DFT results

Task: estimate the optB88-vdW//rev-vdW-DF2 result for NbI5 adsorbed on Si-terminated NbSi2(10-12) precovered with 5.2 I per nm² (1.53 nm² cell) (remark: a rough estimate, and no saddle; the path's top lies elsewhere).
Answer: ΔE_pen of the molecule through the layer, relative to the free gas-phase molecule 1.33 eV

Q: What does r2SCAN+rVV10//rev-vdW-DF2 give for MoCl4 on silicon-terminated tetragonal MoSi2(112) with a pre-existing N(CH3)2 coverage of 4.0 per nm² (1.24 nm² cell) (remark: a rough estimate, and no saddle; the path's top lies elsewhere)?
A: The ΔE_pen of the molecule through the layer, relative to the free gas-phase molecule is -0.23 eV.